First-principles data

Within DFT (r2SCAN), Sr3Ni3Ga8 in Immm is found to have a real part ε1 of the complex permittivity for 633 nm light of -3.1 and an absorptive part ε2 of the complex permittivity for 633 nm light of 21.
AcMg2Ag in Cmcm was studied in DFT (r2SCAN), where its mean atomic volume equals 27.0 Å³ per atom.
LaPd2Zn10 in Fmmm was studied in DFT (r2SCAN), where its imaginary dielectric function ε2 (interband only) at 0.5 eV equals 142, its imaginary dielectric function ε2 (interband only) at 0.75 eV equals 79, its imaginary dielectric function ε2 (interband only) at 1 eV equals 43, its imaginary dielectric function ε2 (interband only) at 1.25 eV equals 28, its imaginary dielectric function ε2 (interband only) at 1.5 eV equals 21 and its imaginary dielectric function ε2 (interband only) at 2 eV equals 15.
Within r2SCAN+U, Ag(VO)2(PO4)2 in P21/c is found to have a first-order pressure coefficient of the electronic gap of 13.0 meV/GPa, a calculated change in band gap per unit volumetric strain of -1.05 eV, a calculated logarithmic volume derivative of the minimum direct bandgap of -1.01 eV, a logarithmic volume derivative of the magnetic moment of 0.19 and a modulus of hydrostatic compression of 80.9 GPa.
MnPdPt2 in P4/mmm was studied in DFT (r2SCAN), where its wavelength of the dip in reflectivity equals 600 nm and its reflectance at the dip equals 58 %.
AgP10 in P-1 was studied in r2SCAN+rVV10, where its mean atoms-in-molecules (AIM) basin volume for Ag equals 22.2 Å^3 and its mean atoms-in-molecules (AIM) basin volume for P equals 21.7 Å^3.
Within DFT (r2SCAN), TmPtGe in Pnma is found to have a DOS at EF with SOC of 0.37 per eV per atom.
Within DFT (r2SCAN), Li4Cu3O6 in Cm is found to have a heat of formation of -1.37 eV per atom.
NbRhIrCu in F-43m was studied in DFT (r2SCAN), where its Drude plasma energy ħΩ_p equals 2.81 eV, its rms band velocity at the Fermi level equals 4.98 ×10⁵ m/s and its ρ0λ product equals 34.2 ×10⁻¹⁶ Ω m².
Within DFT (r2SCAN), B19′ ZrCu is found to have a wavelength of the dip in reflectivity of 440 nm and a reflectance at the dip of 43 %.
ThCr2Si2-type KNi2Se2 was studied in DFT (r2SCAN), where its imaginary dielectric function ε2 (interband only) at 3 eV equals 0.43 and its imaginary dielectric function ε2 (interband only) at 5 eV equals 4.8.
Within DFT (r2SCAN), Li4CoH6 in P4/mnc is found to have an energy width ΔE of the hyperbolic window of 0.00 eV and an average interband dielectric loss factor ε″ over the 800–2500 nm band of 7.6.